Calculated properties

- NiLiCs2Cl6 [P-3m1, #164]: DFT-r2SCAN average spin moment per Ni atom including induced moments 1 μB
- CuBa3Sb2O9 [C2/m, #12]: r2SCAN+U average spin moment per Cu atom including induced moments 1 μB
- TlSr2FeO5 [Cmc21]: DFT-r2SCAN average spin moment per Fe atom including induced moments 4.84 μB
- Na2VCO7S [P2_1/m, #11]: r2SCAN+U average spin moment per V atom including induced moments 3 μB
- Cu2Na2Si4O11 [P-1, #2]: r2SCAN+U average spin moment per Cu atom including induced moments 1 μB
- Cr3ScMg2S8 [R-3m, #166]: DFT-r2SCAN average spin moment per Cr atom including induced moments 3 μB
- AlFeMo [I4mm, #107]: DFT-r2SCAN average spin moment per Fe atom including induced moments 1.32 μB
- AlCr2B2 [P4/mbm, #127]: DFT-r2SCAN average spin moment per Cr atom including induced moments 0.45 μB